DFT results

FeSO<sub>4</sub> (iron(II) sulphate) (Pnma), +2% uniaxial strain parallel to [001] by DFT-PBEsol -> longest distance from S to its first shell of neighbours 1.512 Å, mean transverse strain -0.580 %
K5AgS3 (P-62m) by PW91 -> calculated band gap 1.2 eV
RbCuH<sub>2</sub>O<sub>2</sub> (C2), in the unit cell of KCuH<sub>2</sub>O<sub>2</sub> by PBE+U+D3(BJ) -> mean electron mass 0.70 electron masses
Ga<sub>4</sub>N (Pm-3m) by WC -> density of states within about 0.2 eV of the Fermi level 0.455 states/eV per atom
PbZnS<sub>2</sub> (P-6m2) by rev-vdW-DF2 -> volume 28 Å³ per atom
Ga<sub>4</sub>Sb<sub>3</sub>Bi (P-4m2) by DFT-PBE -> lowest optical phonon at the zone centre (negative if imaginary) 34.28 cm⁻¹
MgZnSSe (P3m1) by PBEsol+U -> volume 22 Å³ per atom
BaSrHfTiO<sub>6</sub> (P4/nmm), -2.25% (001) biaxial strain, out-of-plane dimension fixed by hybrid DFT (HSE06) -> calculated band gap 3.4 eV
Ru<sub>2</sub>Ni (P4/nmm), (100) biaxial strain, ε = -1% by DFT (r2SCAN) -> lattice constant c 10.69 Å, density 11.58 g/cm³, mean distance to the nearest neighbour 2.539 Å, shortest distance from Ni to its first shell of neighbours 2.445 Å, longest distance from Ni to its first shell of neighbours 2.668 Å, strain normal to the (100) plane 0.685 %
ordered Sn<sub>0.5</sub>Si<sub>0.5</sub>O<sub>2</sub> (Cc), +1.2% uniaxial strain parallel to [010] by LAK -> mean electron mass 0.50 electron masses
SrI2 (Fm-3m), +1.5% biaxial strain in the (001) plane by PBE+D3(BJ) (remark: doubtful) -> mean electron mass 0.53 electron masses
MoCo<sub>2</sub> (Fd-3m), (001) biaxial strain, ε = +2.4% by r²SCAN+rVV10 -> density of states within about 0.2 eV of the Fermi level 0.972 states/eV per atom, spin polarisation near the Fermi level -23.05 %, largest spin moment on one atom 1.813 μB